First-principles data

| Formula | Symmetry | Functional | Mean atomic volume [Å3/atom] |
|---|---|---|---|
| MgCdZn4P4 | C2/m | DFT (r2SCAN) | 17.8 |